orthorhombic CsRbPb2Cl3IBr2 in Pmm2, no. 25
functional: DFT-PBE
hole mass (harmonic mean over directions): 0.200 m_e

tetragonal Ti2CO2 in I-4m2, no. 119, two-dimensional crystal, 1 layer
functional: PBE+D3(BJ)
hole mass (harmonic mean over directions): 5.046 m_e

KNaTaNbO6 in F-43m
functional: DFT-PBE
remark: doubtful
hole mass (harmonic mean over directions): 1.594 m_e

matlockite-type SrFI
functional: PBE+D3(BJ)
remark: doubtful
hole mass (harmonic mean over directions): 0.876 m_e

monoclinic SnGeSi6O16 in C2/m, no. 12
functional: PBE+D3(BJ)
hole mass (harmonic mean over directions): 1.302 m_e

Si3Ge3N8 in C2
functional: DFT-PBE
remark: doubtful
hole mass (harmonic mean over directions): 1.388 m_e

monoclinic GeSn2S3Se3 in Cm, no. 8, two-dimensional crystal, 1 layer
functional: r2SCAN+rVV10
hole mass (harmonic mean over directions): 0.528 m_e

monoclinic ordered Mg0.6Zn0.4O in C2/m, no. 12
functional: DFT-PBE
remark: doubtful
hole mass (harmonic mean over directions): 0.969 m_e

orthorhombic SrCaTiSnO6 in Pmmm, no. 47
functional: DFT-PBEsol
hole mass (harmonic mean over directions): 1.101 m_e
highest zone-centre vibration of the computed cell: 819.7 cm⁻¹

trigonal Sn2GeSe6 in P-31m, no. 162, two-dimensional crystal, 1 layer
functional: PBEsol+D3
hole mass (harmonic mean over directions): 0.319 m_e

Al3GaAs3Sb in Pm
functional: rSCAN
remark: doubtful
hole mass (harmonic mean over directions): 0.344 m_e

triclinic HfGe3Si4O16 in P1, no. 1
functional: DFT-PBE
remark: doubtful
hole mass (harmonic mean over directions): 5.631 m_e

monoclinic Sn2BiSb3Te8 in Pm, no. 6
functional: r2SCAN+rVV10
hole mass (harmonic mean over directions): 0.055 m_e

rhombohedral CdCl2 (cadmium chloride) in R-3m, no. 166, two-dimensional crystal, 5 layers
functional: r2SCAN+D3(BJ)
remark: doubtful
hole mass (harmonic mean over directions): 8.302 m_e

triclinic TlTiAsSe5 in P-1, no. 2
functional: DFT-PBEsol
remark: doubtful
hole mass (harmonic mean over directions): 1.106 m_e

orthorhombic GeS in Pnma, sheet, 3 layers
functional: GLLB-SC
remark: doubtful
hole mass (harmonic mean over directions): 0.722 m_e

ScSbSeTe2 in R3m
functional: r2SCAN+D3(BJ)
hole mass (harmonic mean over directions): 0.540 m_e

monoclinic PbCdI4 in P2/m, no. 10
functional: LDA (VWN)
remark: doubtful
hole mass (harmonic mean over directions): 1.062 m_e

monoclinic MgCd4HgSeS5 in Cm, no. 8
functional: DFT-PBEsol
hole mass (harmonic mean over directions): 0.314 m_e
energy of mixing from MgCd4HgSe6 and MgCd4HgS6 in the Cm structure: 7.352 meV/atom

Mo2S3Se in P2/m
functional: PBE+D3(BJ)
hole mass (harmonic mean over directions): 0.784 m_e

InGaAl2P3As in Cm
functional: DFT-PBEsol
hole mass (harmonic mean over directions): 0.201 m_e

tetragonal Rb2KTaO8 in I-42m, no. 121
functional: DFT-PBEsol
remark: doubtful
hole mass (harmonic mean over directions): 3.881 m_e

trigonal SiGe5C6 in P31m, no. 157
functional: GLLB-SC
hole mass (harmonic mean over directions): 0.503 m_e

cubic KNaBiNbO6 in F-43m, no. 216
functional: DFT-PBEsol
remark: doubtful
hole mass (harmonic mean over directions): 1.474 m_e

orthorhombic Hf2ZrTiN4Br4 in Fmm2, no. 42
functional: r2SCAN+D3(BJ)
remark: doubtful
hole mass (harmonic mean over directions): 0.578 m_e

Ge2SSe in P21/m
functional: rVV10
hole mass (harmonic mean over directions): 0.560 m_e
shear modulus (Hill average): 16.77 GPa
Young's modulus (Hill average): 42.43 GPa
Poisson's ratio (Hill average): 0.265

In2AlP2As in P3m1
functional: DFT-PBEsol
hole mass (harmonic mean over directions): 0.145 m_e
shear modulus (Hill average): 34.04 GPa
Young's modulus (Hill average): 87.70 GPa
elastic constant C11: 120.1 GPa
elastic constant C12: 45.73 GPa

orthorhombic ordered W0.5Mo0.5O3 in Pmc2_1, no. 26
functional: LAK
hole mass (harmonic mean over directions): 1.725 m_e

HfS3 in P21/m, sheet, 1 layer
functional: PBE+D3(BJ)
hole mass (harmonic mean over directions): 0.469 m_e

triclinic ordered ZrBr1.5Cl2.5 in P1, no. 1
functional: PBE+D3(BJ)
remark: doubtful
hole mass (harmonic mean over directions): 3.188 m_e

β-zirconium nitride chloride, two-dimensional crystal, 2 layers
functional: r2SCAN+rVV10
hole mass (harmonic mean over directions): 1.410 m_e

monoclinic Zr2O2TeS in P2_1, no. 4
functional: DFT (LDA)
hole mass (harmonic mean over directions): 0.581 m_e
energy of mixing from ZrOS and ZrOTe in the P213 structure: 30.42 meV/atom